DFT results

PBEsol run on C [Fd-3m], Gd on C's site, charge -1 (remark: from a small supercell, whose images affect the defect strongly) finished: shortest Gd–C distance around Gd (×4) = 1.99 Å, longitudinal force constant Φ_L(Gd–C) for the 4 C atoms nearest to Gd = 30.1 eV/Å²